Relaxed structures from a DFT study of these cases:
- an O vacancy with added N near the interface of amorphous ZrO2 on amorphous Al2O3
- an O vacancy near the interface of amorphous ZrO2 on amorphous Al2O3

They can include metastable forms and reference structures, such as a clean host or a free molecule. Learned potentials proposed many of the starting structures, and made any amorphous part.

A periodic cell (Al52NO157Zr40, charge +4, net moment 1 μB), relaxed in r2SCAN:
250
Lattice="11 0 0 0 11 0 0 0 23.5601" pbc="T T T"
O 0.695 4.507 0.148
Zr 10.997 6.557 0.149
Al 3.279 7.126 0.079
Zr 4.617 2.25 0.426
Zr 1.115 9.463 0.374
O 9.613 3.089 0.538
O 7.028 7.269 0.463
O 2.326 0.143 0.577
O 3.711 5.401 0.559
Zr 8.135 1.788 0.817
O 10.076 8.294 1.026
Zr 4.495 9.969 1.043
Zr 8.012 8.888 1.063
O 1.626 7.543 1.328
O 4.359 7.76 1.415
O 7.428 5.005 1.517
O 8.576 10.916 1.46
O 0.877 1.935 1.675
Zr 5.337 5.765 1.844
O 6.301 9.786 1.852
O 4.344 1.065 1.997
O 5.006 3.659 2.006
O 10.202 5.864 2.095
Zr 0.04 3.786 2.151
O 0.766 9.815 2.407
O 7.01 1.626 2.628
O 3.344 9.844 2.706
Zr 2.136 0.587 2.753
Zr 10.624 8.086 3.017
O 1.647 4.359 3.051
O 8.537 8.891 3.095
Zr 2.949 7.911 3.209
Zr 8.33 5.326 3.271
O 6.668 6.714 3.343
O 3.942 6.141 3.371
Zr 7.564 10.792 3.421
Zr 5.225 2.357 3.583
O 9.52 3.624 3.565
O 1.202 7.131 4.015
O 9.156 0.825 4.148
O 3.395 1.505 4.164
O 6.969 3.956 4.198
O 9.387 6.918 4.379
O 1.032 0.784 4.453
O 6.124 9.617 4.495
Zr 2.714 4.962 4.591
O 4.428 3.874 4.709
Zr 7.491 7.868 4.819
Zr 8.355 2.554 5.004
O 10.754 9.004 4.97
O 3.5 8.422 5.112
O 6.49 1.502 5.209
O 8.294 9.795 5.499
Zr 10.469 10.927 5.459
O 1.828 3.352 5.598
O 7.478 6.001 5.736
Zr 2.408 1.398 5.977
Zr 5.82 4.728 5.991
Zr 10.966 7.137 5.962
O 1.63 5.858 6.154
O 10.075 1.997 6.28
O 10.206 5.216 6.326
Zr 4.747 9.386 6.266
O 4.186 0.373 6.438
O 4.174 5.912 6.433
O 6.507 8.312 6.627
O 7.748 3.496 6.719
O 1.332 10.843 6.724
Zr 0.755 4.073 7.142
O 4.879 3.244 7.223
Zr 5.812 1.413 7.429
O 1.112 8.06 7.409
Zr 8.469 5.329 7.465
O 9.927 10.441 7.5
O 7.799 0.767 7.626
O 9.284 7.48 7.584
Zr 7.844 9.629 7.56
Zr 2.856 6.833 7.671
O 1.653 2.29 7.903
O 6.421 5.308 8.012
O 3.774 8.684 8.024
O 5.879 10.312 8.042
Zr 9.546 1.576 8.22
O 10.088 3.674 8.406
Zr 0.76 9.872 8.377
O 1.504 5.4 8.548
O 4.164 1.067 9.09
Zr 5.123 4.217 9.053
O 6.262 2.458 9.233
O 4.02 6.02 9.383
O 10.979 0.717 9.515
O 8.73 5.633 9.47
O 8.377 9.253 9.514
Zr 4.322 10.074 9.551
O 2.211 10.506 9.696
Zr 2.164 1.756 9.823
O 3.219 3.601 9.773
Zr 9.528 7.498 9.841
O 0.1 8.723 10.006
O 8.937 2.188 10.094
O 2.258 7.381 10.295
Zr 9.751 4.062 10.393
O 5.821 8.35 10.365
Zr 2.123 5.246 10.464
O 0.862 3.594 10.597
Zr 5.42 1.79 10.942
O 5.785 10.847 10.861
O 10.724 5.991 11.04
Zr 4.235 7.314 10.99
O 5.402 3.995 11.17
Zr 7.311 9.555 11.233
O 3.57 9.184 11.409
Zr 10.103 0.906 11.456
O 3.533 1.528 11.489
Zr 1.478 8.99 11.596
O 7.846 4.848 11.719
O 8.689 7.871 11.69
N 7.201 5.952 11.814
O 1.131 1.431 11.855
O 8.203 0.28 11.953
O 10.041 2.954 12.206
O 3.338 5.934 12.207
O 10.864 10.106 12.276
Al 0.816 3.172 12.393
Al 6.417 3.953 12.545
O 6.603 2.235 12.667
Al 10.871 6.234 12.805
Al 2.657 1.218 12.99
O 1.155 7.47 13.001
O 0.832 4.809 13.159
Al 7.868 7.312 13.239
O 7.01 8.935 13.179
O 2.041 10.45 13.389
Al 8.016 1.369 13.479
O 2.155 2.87 13.583
O 9.239 6.099 13.664
O 9.794 0.847 13.782
Al 2.795 6.577 13.815
O 4.171 0.659 13.912
Al 0.246 10.694 14.03
O 6.77 4.68 14.079
O 3.567 8.184 14.125
Al 3.497 9.982 14.407
O 8.579 2.835 14.467
Al 8.544 4.579 14.491
O 6.955 0.461 14.612
O 4.486 5.926 14.637
Al 1.518 4.077 14.85
Al 6.871 9.689 14.786
O 6.902 7.25 14.919
Al 5.395 1.247 15.01
O 0.792 1.179 15.098
Al 10.178 2.129 15.086
Al 4.949 7.588 15.199
Al 5.496 4.713 15.341
O 2.01 5.802 15.259
O 10.718 3.927 15.408
O 5.201 9.505 15.38
O 10.738 9.659 15.37
O 5.244 2.958 15.504
O 8.183 9.225 15.861
O 2.94 10.669 15.956
O 8.415 5.254 16.124
O 2.282 3.14 16.198
Al 8.189 7.399 16.226
Al 2.113 1.265 16.262
O 9.968 7.12 16.397
O 9.574 1.246 16.491
Al 9.301 10.445 16.565
Al 10.229 5.233 16.692
Al 0.067 8.497 16.672
O 5.183 0.861 16.803
O 4.406 7.457 16.873
Al 2.221 6.234 17.006
O 5.872 4.886 17.118
Al 4.309 10.283 17.126
Al 5.477 2.549 17.287
O 1.637 7.926 17.313
O 7.224 2.833 17.578
Al 7.641 4.635 17.622
O 0.702 5.505 17.57
Al 8.51 1.667 17.803
O 7.347 7.221 17.767
O 10.351 9.726 17.808
O 2.511 1.49 17.947
O 8.004 10.993 17.853
Al 2.523 3.344 17.975
O 3.19 5.171 18.048
Al 5.627 7.737 18.085
O 9.569 4.35 18.153
O 5.591 9.508 18.186
O 3.025 10.062 18.415
O 4.384 3.138 18.57
Al 4.873 5.018 18.662
Al 2.147 8.649 18.868
Al 6.99 10.199 19.01
O 1.155 3.524 19.136
Al 0.156 5.03 19.264
O 7.611 5.11 19.33
O 9.128 2.06 19.37
O 5.311 6.627 19.395
Al 10.687 10.373 19.432
Al 2.659 0.484 19.491
Al 8 6.929 19.541
O 9.731 6.841 19.683
O 0.837 0.63 19.753
Al 8.822 3.834 19.842
O 7.63 8.781 19.8
O 0.685 8.98 19.816
O 1.126 6.242 20.169
O 3.048 7.915 20.166
O 6.679 0.438 20.293
Al 0.966 2.304 20.41
O 5.296 4.434 20.424
O 2.722 1.995 20.486
Al 3.936 3.215 20.616
Al 0.011 7.557 20.601
O 9.417 10.756 20.567
Al 8.253 1.278 20.758
O 10.276 4.233 20.766
O 3.726 10.632 20.791
Al 2.673 6.316 21.027
O 7.835 3.044 21.111
Al 5.663 6.063 21.199
O 7.258 6.89 21.277
O 2.949 4.531 21.36
Al 3.929 8.876 21.404
Al 5.255 0.278 21.473
Al 7.2 8.632 21.511
O 5.038 2.223 21.616
O 5.63 9.351 21.739
Al 6.354 3.44 21.872
O 4.288 6.951 21.96
O 0.415 2.394 22.114
O 0.055 8.089 22.3
Al 9.523 10.592 22.32
O 8.462 0.98 22.513
Al 10.323 3.84 22.573
O 6.271 5.039 22.619
O 8.382 9.282 22.626
O 1.917 6.359 22.679
O 9.379 5.501 22.929
Al 2.454 4.541 23.126
O 3.076 8.915 23.058
O 0.048 10.951 23.084
O 5.126 0.348 23.252
O 2.738 2.771 23.438
Al 7.686 5.745 23.42
Al 1.258 1.521 23.492
O 6.575 2.684 23.525

A periodic cell (Al52NO157Zr40, charge +2, net moment 1 μB), relaxed in r2SCAN:
250
Lattice="11 0 0 0 11 0 0 0 23.5601" pbc="T T T"
O 0.688 4.506 0.127
Al 3.292 7.121 0.085
Zr 10.997 6.549 0.153
Zr 4.605 2.243 0.435
Zr 1.099 9.463 0.351
O 9.597 3.086 0.519
O 7.025 7.234 0.5
O 2.303 0.143 0.563
O 3.718 5.398 0.559
Zr 8.118 1.777 0.831
O 10.03 8.27 1.008
Zr 7.988 8.894 1.067
Zr 4.445 9.984 1.054
O 1.59 7.554 1.323
O 4.344 7.76 1.439
O 8.559 10.914 1.42
O 7.424 4.972 1.584
O 0.83 1.927 1.657
O 6.273 9.797 1.782
Zr 5.352 5.77 1.877
O 4.336 1.044 1.997
O 4.986 3.645 2.017
Zr 10.989 3.793 2.143
O 10.201 5.843 2.093
O 0.699 9.836 2.342
O 6.965 1.605 2.609
O 3.279 9.839 2.714
Zr 2.043 0.577 2.767
O 1.636 4.301 3.014
Zr 10.609 8.088 2.986
O 8.49 8.922 3.117
Zr 2.963 7.896 3.255
Zr 8.291 5.327 3.388
O 3.935 6.114 3.38
O 6.647 6.683 3.38
Zr 7.397 10.757 3.442
Zr 5.182 2.34 3.591
O 9.504 3.586 3.587
O 1.2 7.037 3.956
O 3.301 1.535 4.13
O 9.048 0.679 4.217
O 6.949 3.899 4.215
O 9.416 6.944 4.368
O 0.96 0.711 4.469
O 6.058 9.551 4.482
Zr 2.693 4.893 4.56
O 4.413 3.849 4.716
Zr 7.473 7.92 4.892
O 10.924 8.989 4.882
Zr 8.36 2.468 5.008
O 6.476 1.419 5.165
O 3.414 8.373 5.161
Zr 10.389 10.8 5.545
O 1.756 3.335 5.603
O 7.57 5.947 5.688
O 8.489 9.589 5.714
Zr 0.092 7.112 5.836
Zr 2.329 1.37 5.972
Zr 5.843 4.748 5.968
O 1.698 5.84 6.127
Zr 4.778 9.426 6.157
O 10.043 1.917 6.279
O 4.151 0.4 6.365
O 10.248 5.294 6.383
O 4.225 5.924 6.424
O 7.757 3.429 6.717
O 6.48 8.272 6.672
O 1.289 10.823 6.782
O 4.92 3.252 7.19
Zr 0.765 4.089 7.209
Zr 5.809 1.394 7.408
O 1.057 8.01 7.398
Zr 8.508 5.209 7.523
O 7.807 0.729 7.646
Zr 2.904 6.868 7.638
Zr 7.843 9.569 7.648
O 9.932 10.394 7.622
O 9.126 7.452 7.822
O 1.664 2.31 7.92
O 6.456 5.319 7.949
O 3.714 8.736 7.96
O 5.839 10.33 7.966
Zr 9.554 1.57 8.254
O 10.061 3.676 8.4
Zr 0.751 9.802 8.436
O 1.587 5.402 8.537
O 4.092 1.047 9.038
Zr 5.169 4.233 9.011
O 6.242 2.412 9.2
O 4.094 6.044 9.341
O 0.031 0.727 9.521
O 8.637 5.493 9.542
Zr 4.303 10.05 9.514
O 8.417 9.329 9.702
Zr 2.223 1.741 9.82
O 3.292 3.619 9.824
Zr 9.399 7.414 9.82
O 2.197 10.418 9.799
O 0.035 8.661 10.037
O 8.956 2.157 10.128
O 5.749 8.543 10.084
O 2.307 7.375 10.262
Zr 2.186 5.28 10.469
O 0.861 3.68 10.639
Zr 9.677 4.027 10.595
O 5.739 10.913 10.885
Zr 5.487 1.88 10.992
O 5.681 4.128 11.039
Zr 4.44 7.276 10.955
O 10.602 6.107 11.082
Zr 7.198 9.627 11.269
O 7.784 7.389 11.359
Zr 10.154 0.812 11.454
O 3.614 1.606 11.506
O 3.659 9.089 11.458
Zr 1.544 8.934 11.555
O 1.242 1.394 11.79
O 8.188 0.307 11.943
N 6.614 6.795 11.863
O 8.435 4.472 12.192
O 3.371 5.953 12.197
O 10.182 2.689 12.279
O 10.887 10.04 12.306
Al 0.88 3.141 12.373
Al 6.755 4.096 12.378
O 6.611 2.328 12.684
Al 10.842 6.284 12.834
Al 2.694 1.222 12.968
O 1.2 7.445 13.001
O 0.718 4.786 13.162
O 7.256 8.979 13.251
Al 7.571 7.179 13.435
O 2.068 10.454 13.378
Al 8.04 1.4 13.466
O 2.201 2.899 13.558
O 9.204 6.386 13.71
Al 2.816 6.604 13.802
O 4.187 0.672 13.909
O 9.75 0.736 13.866
O 6.765 4.859 13.982
Al 0.265 10.664 14.042
Al 8.569 4.601 14.195
O 3.537 8.217 14.198
Al 3.499 10.009 14.41
O 8.598 2.844 14.472
O 6.963 0.49 14.601
O 4.455 5.977 14.681
Al 1.524 4.077 14.83
Al 6.92 9.726 14.833
O 0.824 1.192 15.046
Al 5.42 1.298 14.97
Al 10.185 2.122 15.055
O 6.779 7.32 15.069
O 1.996 5.807 15.235
Al 5.531 4.758 15.26
Al 4.895 7.632 15.272
O 5.296 3.006 15.45
O 10.774 3.887 15.415
O 5.219 9.546 15.388
O 10.793 9.656 15.415
O 8.219 9.236 15.91
O 8.44 5.24 15.997
O 2.947 10.693 15.958
Al 2.124 1.285 16.239
O 2.326 3.148 16.177
Al 8.213 7.406 16.239
O 9.974 7.116 16.448
O 9.655 1.264 16.517
Al 10.228 5.203 16.626
Al 9.354 10.468 16.562
Al 0.068 8.486 16.711
O 5.181 0.918 16.772
O 4.366 7.515 16.939
Al 2.216 6.229 16.988
O 5.881 4.893 17.077
Al 4.332 10.323 17.107
Al 5.501 2.612 17.237
O 1.637 7.917 17.335
O 7.249 2.852 17.544
Al 7.673 4.652 17.535
O 0.698 5.49 17.539
O 8.024 0.033 17.834
Al 8.544 1.701 17.78
O 7.353 7.222 17.77
O 10.355 9.728 17.837
O 2.499 1.502 17.936
Al 2.534 3.356 17.958
O 3.197 5.181 18.038
O 9.561 4.351 18.106
Al 5.638 7.769 18.101
O 5.616 9.545 18.174
O 3.046 10.076 18.408
O 4.403 3.156 18.549
Al 4.894 5.036 18.637
Al 2.174 8.657 18.865
Al 7.019 10.231 18.988
O 1.157 3.537 19.122
Al 0.151 5.045 19.234
O 7.611 5.115 19.271
O 9.134 2.077 19.363
O 5.312 6.639 19.391
Al 2.664 0.496 19.476
Al 8.013 6.928 19.516
Al 10.696 10.377 19.451
O 9.748 6.837 19.669
O 0.846 0.638 19.757
Al 8.809 3.85 19.809
O 7.663 8.809 19.768
O 0.707 8.986 19.824
O 1.14 6.24 20.158
O 3.057 7.922 20.173
O 6.684 0.454 20.28
Al 0.973 2.317 20.396
O 5.306 4.45 20.421
O 2.732 2.014 20.463
Al 3.952 3.229 20.598
Al 0.026 7.556 20.593
O 9.419 10.775 20.574
Al 8.253 1.299 20.746
O 10.263 4.249 20.741
O 3.716 10.642 20.789
Al 2.685 6.317 21.027
O 7.832 3.063 21.094
Al 5.683 6.072 21.199
O 7.258 6.914 21.227
O 2.958 4.533 21.361
Al 3.936 8.885 21.406
Al 5.253 0.288 21.46
Al 7.21 8.648 21.469
O 5.043 2.231 21.598
O 5.638 9.362 21.695
Al 6.358 3.446 21.875
O 4.303 6.953 21.963
O 0.409 2.402 22.095
O 0.055 8.077 22.293
Al 9.489 10.609 22.333
O 8.433 0.999 22.502
Al 10.311 3.845 22.554
O 6.311 5.049 22.615
O 8.364 9.282 22.617
O 1.928 6.362 22.679
O 9.368 5.492 22.933
Al 2.457 4.541 23.129
O 3.086 8.913 23.059
O 0.03 10.955 23.063
O 5.082 0.345 23.234
O 2.727 2.768 23.437
Al 1.239 1.523 23.485
O 6.558 2.683 23.524
Al 7.7 5.7 23.506

A periodic cell (Al52NO157Zr40, charge +4, net moment 1 μB), relaxed in r2SCAN:
250
Lattice="11 0 0 0 11 0 0 0 23.5601" pbc="T T T"
O 0.691 4.521 0.125
Zr 10.992 6.551 0.182
Zr 1.103 9.476 0.334
Zr 4.598 2.244 0.442
O 2.307 0.153 0.539
O 9.596 3.094 0.509
O 3.797 5.386 0.539
O 6.95 7.21 0.509
Zr 8.108 1.804 0.821
O 9.903 8.193 1.031
Zr 7.936 8.859 1.068
Zr 4.41 10.004 1.055
O 8.489 10.921 1.434
O 1.377 7.625 1.482
O 4.303 7.754 1.458
O 0.816 1.923 1.635
O 7.426 4.972 1.575
O 6.219 9.768 1.81
Zr 5.373 5.758 1.91
O 4.351 1.04 2.013
O 4.984 3.649 2.036
Zr 10.969 3.777 2.141
O 10.177 5.775 2.111
O 0.588 9.939 2.295
O 6.995 1.673 2.654
O 3.191 9.832 2.689
Zr 1.984 0.584 2.753
O 1.632 4.284 3.011
Zr 10.649 8.124 2.957
O 8.472 8.966 3.143
Zr 2.952 7.886 3.256
Zr 8.326 5.34 3.355
O 3.936 6.116 3.403
O 6.674 6.69 3.394
Zr 7.382 10.783 3.359
Zr 5.157 2.364 3.605
O 9.476 3.549 3.575
O 1.213 6.998 4.011
O 3.267 1.546 4.121
O 6.938 3.951 4.229
O 8.959 0.637 4.376
O 9.427 6.973 4.353
O 0.909 0.764 4.471
O 6.126 9.627 4.55
Zr 2.639 4.927 4.552
O 4.373 3.872 4.731
Zr 7.491 7.947 4.893
O 0.002 9.012 4.859
Zr 8.325 2.499 5.02
O 6.401 1.526 5.232
O 3.445 8.408 5.151
O 1.734 3.373 5.63
Zr 10.408 10.774 5.562
O 7.572 5.976 5.732
Zr 0.048 7.106 5.833
O 8.639 9.415 5.845
Zr 2.32 1.425 5.937
Zr 5.809 4.77 5.955
O 1.651 5.842 6.178
Zr 4.779 9.457 6.165
O 10.191 5.221 6.288
O 4.134 0.426 6.387
O 10.068 2.043 6.354
O 4.208 5.965 6.446
O 7.705 3.453 6.724
O 6.495 8.313 6.709
O 1.313 10.856 6.752
O 4.884 3.298 7.205
Zr 0.693 4.112 7.206
Zr 5.797 1.446 7.381
O 1.028 8.049 7.413
Zr 8.456 5.229 7.489
O 7.831 0.745 7.615
Zr 2.881 6.886 7.641
Zr 7.831 9.626 7.664
O 9.97 10.441 7.679
O 9.303 7.209 7.874
O 1.582 2.351 7.956
O 6.455 5.351 7.977
O 3.7 8.767 7.99
O 5.847 10.372 7.993
Zr 9.566 1.584 8.258
Zr 0.859 9.876 8.405
O 9.899 3.904 8.532
O 1.505 5.454 8.574
O 4.117 1.09 9.049
Zr 5.148 4.252 9.016
O 6.262 2.453 9.181
O 4.05 6.065 9.344
O 0.061 0.748 9.544
Zr 4.334 10.096 9.515
O 8.433 9.204 9.702
Zr 2.226 1.757 9.824
O 3.27 3.653 9.814
Zr 9.683 7.508 9.769
O 2.255 10.484 9.796
O 8.176 5.571 9.99
O 0.124 8.787 10.072
O 8.976 2.128 10.161
O 5.781 8.485 10.192
O 2.31 7.421 10.319
Zr 2.157 5.264 10.461
O 0.865 3.635 10.648
Zr 9.706 3.931 10.71
N 7.86 6.611 10.78
O 5.788 10.927 10.863
Zr 5.509 1.908 10.985
O 5.665 4.096 11.048
O 10.608 6.087 11.033
Zr 4.319 7.313 10.961
Zr 7.197 9.62 11.249
Zr 10.198 0.762 11.473
O 3.64 1.65 11.511
O 3.673 9.163 11.478
Zr 1.587 8.997 11.643
O 6.926 6.356 11.725
O 1.283 1.361 11.805
O 8.222 0.249 11.937
O 3.38 5.949 12.191
O 10.24 2.637 12.307
O 8.528 4.346 12.296
Al 0.936 3.107 12.387
Al 6.798 4.127 12.35
O 10.896 10.021 12.352
O 6.654 2.345 12.669
Al 10.844 6.275 12.819
Al 2.738 1.22 12.976
O 1.187 7.438 12.979
O 0.751 4.784 13.104
O 7.22 8.702 13.091
O 2.078 10.445 13.395
Al 8.038 1.355 13.46
Al 7.468 6.886 13.474
O 2.228 2.893 13.58
O 9.213 6.352 13.665
Al 2.802 6.578 13.802
O 4.203 0.654 13.896
O 9.751 0.715 13.868
O 6.83 5.014 13.932
Al 0.274 10.663 14.086
Al 8.685 4.525 14.245
O 3.491 8.194 14.185
Al 3.522 9.994 14.421
O 6.946 0.357 14.484
O 8.546 2.777 14.518
O 4.472 5.965 14.643
Al 6.916 9.569 14.722
Al 1.513 4.075 14.835
Al 5.463 1.255 14.939
O 0.817 1.201 15.045
Al 10.165 2.09 15.063
O 6.749 7.348 15.079
Al 5.563 4.761 15.242
O 1.994 5.797 15.233
O 10.697 3.934 15.325
Al 4.848 7.625 15.274
O 5.21 9.501 15.31
O 5.381 2.996 15.381
O 10.805 9.655 15.442
O 8.227 9.222 15.841
O 8.429 5.245 15.986
O 2.952 10.698 15.956
Al 2.112 1.287 16.246
O 2.274 3.151 16.188
Al 8.213 7.42 16.238
O 9.967 7.116 16.442
O 9.666 1.248 16.533
Al 10.215 5.23 16.638
Al 9.327 10.453 16.562
O 5.199 0.914 16.732
Al 0.058 8.485 16.737
O 4.329 7.487 16.934
O 5.881 4.894 17.048
Al 2.218 6.238 16.998
Al 4.305 10.359 17.135
Al 5.516 2.613 17.195
O 1.627 7.92 17.353
O 7.256 2.855 17.534
Al 7.669 4.654 17.536
O 0.691 5.499 17.538
O 7.994 0.029 17.803
Al 8.538 1.694 17.78
O 7.345 7.228 17.757
O 2.505 1.5 17.935
O 10.312 9.711 17.852
Al 2.536 3.356 17.966
O 3.181 5.18 18.046
O 9.546 4.358 18.095
Al 5.62 7.76 18.082
O 5.593 9.54 18.148
O 3.028 10.083 18.424
O 4.409 3.153 18.486
Al 4.881 5.015 18.618
Al 2.156 8.665 18.882
Al 6.994 10.237 18.97
O 1.144 3.548 19.114
Al 0.144 5.059 19.244
O 7.601 5.121 19.273
O 9.134 2.069 19.359
O 5.309 6.625 19.367
Al 2.643 0.512 19.485
Al 8.015 6.941 19.505
Al 10.676 10.38 19.456
O 9.75 6.842 19.662
O 7.653 8.821 19.747
O 0.826 0.647 19.75
Al 8.797 3.844 19.804
O 0.691 8.994 19.842
O 1.119 6.241 20.209
O 3.043 7.929 20.189
O 6.669 0.462 20.267
Al 0.94 2.331 20.385
O 5.272 4.436 20.398
O 2.708 2.038 20.455
Al 3.918 3.248 20.644
Al 0.007 7.567 20.617
O 9.401 10.769 20.585
Al 8.246 1.292 20.742
O 10.251 4.245 20.735
O 3.697 10.668 20.798
O 7.818 3.049 21.08
Al 5.71 6.058 21.148
Al 2.671 6.33 21.051
O 7.265 6.933 21.214
O 2.936 4.556 21.397
Al 7.199 8.666 21.447
Al 3.928 8.921 21.386
Al 5.248 0.301 21.46
O 5.02 2.237 21.619
O 5.628 9.381 21.671
Al 6.352 3.435 21.867
O 4.346 6.952 21.928
O 0.4 2.409 22.092
O 0.058 8.088 22.326
Al 9.465 10.605 22.345
O 8.416 1.001 22.508
Al 10.311 3.86 22.547
O 6.335 5.045 22.563
O 8.328 9.284 22.633
O 1.979 6.417 22.76
O 9.368 5.506 22.937
O 3.113 8.902 23.066
O 0.014 10.949 23.065
O 5.085 0.347 23.241
Al 2.465 4.559 23.164
Al 1.237 1.533 23.466
O 6.545 2.7 23.532
O 2.724 2.78 23.452
Al 7.689 5.705 23.486
Al 3.475 7.101 23.55
